DFT results

the reaction RuO4* → RuO3* + O* on Ru(0001) precovered with 5.9 CO per nm², 1.02 nm² cell
functional: optB88-vdW//rev-vdW-DF2
remark: the same calculation in rev-vdW-DF2 missed its lab check on clean surfaces' barriers; the clean surface's value is doubtful
transition-state energy relative to that on the clean surface, both referenced to the gas phase: 0.62 eV